Simulation summary

[LDA] HfZrZn (space group I4mm), (110) surface, 11.4 Å film (remark: doubtful: it includes the strain energy of another functional's geometry): surface energy = 1.92 J m-2
[optB86b-vdW] NiPtGe2 (100) surface (space group Pmn21), t_film = 3.6 Å (remark: doubtful: it includes the strain energy of another functional's geometry): surface energy = 1.12 J m-2
[PBE] GaIn2As3 (100) surface (space group I-4m2), t_film = 8.4 Å (remark: doubtful: it includes the strain energy of another functional's geometry): surface energy = 0.45 J m-2
[r²SCAN] Ta2HfSi6 (001) surface (space group C222), t_film = 19.9 Å: surface energy = 2.50 J m-2
[PBE] IrO2 (space group P42/mnm), (100) surface, 6.7 Å film (remark: doubtful: it includes the strain energy of another functional's geometry): surface energy = 1.88 J m-2
[r²SCAN] CsCl-type RuHf (110) surface, t_film = 13.6 Å (remark: doubtful: it includes the strain energy of another functional's geometry): surface energy = 2.51 J m-2
[r²SCAN+rVV10] rutile osmium dioxide (100) surface, t_film = 6.7 Å (remark: doubtful: it includes the strain energy of another functional's geometry): surface energy = 2.41 J m-2
[PET-OMat-S (machine-learned potential)] Al2PAs (space group R3m), (11-20) surface, 5.9 Å film: surface energy = 0.82 J m-2
[WC] Na3As-type rubidium arsenide (0001) surface (space group P63/mmc), t_film = 21.8 Å (remark: doubtful: it includes the strain energy of another functional's geometry): surface energy = 0.29 J m-2
[PET-OMat-S+D3(BJ) (machine-learned potential)] NbGaC2 (10-10) surface (space group P63mc), t_film = 8.9 Å: surface energy = 1.77 J m-2
[WC] beta-TaNO (010) surface (space group P21/c), t_film = 7.6 Å (remark: doubtful: it includes the strain energy of another functional's geometry): surface energy = 3.21 J m-2
[LDA] ordered Mg0.5Zn0.5O (110) surface (space group P4/mmm), t_film = 8.6 Å: surface energy = 1.05 J m-2